Formula, Symmetry, Case, Method, Remark, Result
(115) orthorhombic Ga1 Ni1 Sn5 Y2 surface, "Amm2, orthorhombic", NM calculation, r²SCAN, -, E_surf 0.88 J/m2
(11-20) rhombohedral Cd5 S1 Te4 surface, "R3m, rhombohedral", -, r²SCAN, "on (11−20), C next to Cd, H to Cd and S", dissociation barrier of adsorbed CH4 (r2SCAN) 2.06 eV; CH4 dissociation barrier starting from the gas-phase molecule at the r2SCAN level 1.953 eV; CH4 dissociation TS energy (r2SCAN) 1.95 eV
cubic Cu2 Li1, "Fd-3m, cubic", -, r2SCAN+rVV10, -, crystal elongation from the Wulff construction 1; Wulff shape flatness 1; weighted surface energy of the Wulff shape 1.419 J/m2; ΔE_f (5 nm particle) 0.136 eV atom⁻¹; particle sphericity from the Wulff construction 0.98
Ca5Ni17Ge8, Amm2, -, r²SCAN, -, volumetric mass density 6.64 g/cm^3; energy above the lowest-energy combination of other phases -12 meV per atom; cohesive energy 4.44 eV atom⁻¹; density of states at the Fermi energy 0.54 per eV per atom